Calculated properties

Crystal  Symmetry  System  Functional  Remark  Formation energy [eV]
As6BGa5  Cm  neutral Ga monovacancy (VGa) (site 4 of 5), 72-atom supercell, elemental reference states  HSE06 hybrid DFT  doubtful: it includes the strain energy of another functional's geometry  3.66
Ca5HP3  P63/mcm  neutral Ca monovacancy (VCa) (14-fold site), 36-atom supercell, elemental reference states  DFT (PBEsol)  -  3.45
Ba4SSe3  R-3m  neutral Se vacancy (site 2 of 2), 32-atom cell, from the pure elements  DFT-LDA  doubtful: it includes the strain energy of another functional's geometry  5.55
Ba3ZrTi2O9  Amm2  neutral Zr interstitial, 30-atom cell, from the pure elements  DFT-LDA  doubtful: it includes the strain energy of another functional's geometry  4.60
BaMgPdZn  R3m  neutral Pd self-interstitial (Pd_i), 32-atom supercell, elemental reference states  r²SCAN+SOC  doubtful: it includes the strain energy of another functional's geometry  -0.12
CuNbSe2  P63mc  neutral Nb monovacancy (VNb), 32-atom supercell, elemental reference states  rVV10  doubtful: it includes the strain energy of another functional's geometry  2.39
KAuS3  C2/c  neutral K vacancy, 30-atom cell, from the pure elements  HSE06 hybrid DFT  doubtful: it includes the strain energy of another functional's geometry  3.52
Co2PtNi  I4/mmm  neutral Ni-on-Pt antisite, 36-atom cell, from the pure elements  r²SCAN+rVV10  doubtful: it includes the strain energy of another functional's geometry  0.57
TaWV2S8  P-6m2  neutral S vacancy (site 4 of 4), 36-atom cell, from the pure elements  PET-OMat-S (machine-learned potential)  doubtful: it includes the strain energy of another functional's geometry  3.34
Ca2Ge4PdPt3  P-4m2  neutral antisite Pd on the Pt sublattice (PdPt) (4-fold site), 30-atom supercell, elemental reference states  PET-MAD-S 1.6 (machine-learned potential)  -  0.26
In7GaSe5S3  P3m1  neutral S vacancy (site 3 of 3), 48-atom cell, from the pure elements  r²SCAN+D3(BJ)  -  2.87
Al6As3GaP4  R3m  neutral Al monovacancy (VAl) (site 3 of 6), 42-atom supercell, elemental reference states  DFT-LDA  doubtful: it includes the strain energy of another functional's geometry  5.28
Au4Mg4Sr3  Immm  neutral Sr monovacancy (VSr) (14-fold site), 33-atom supercell, elemental reference states  r2SCAN meta-GGA  -  2.83
AlAs6Ga4In  Pm  neutral In monovacancy (VIn), 48-atom supercell, elemental reference states  r²SCAN+D3(BJ)  -  3.39
Sr2Cu3Al6  P31m  neutral Cu vacancy, 33-atom cell, from the pure elements  BEEF-vdW  doubtful: it includes the strain energy of another functional's geometry  0.97
F6HgMn  R-3  neutral F self-interstitial (F_i), 32-atom supercell, elemental reference states  r2SCAN meta-GGA  -  0.90